DFT results

Ge2SiN4 in I-42d (-2.25% biaxial strain in the (100) plane) was studied in PET-OMAD-S (machine-learned potential), where its energy relative to the unstrained structure equals 9.351 meV atom⁻¹ and its average of the two in-plane principal stresses (tension taken as positive) equals -6.125 GPa.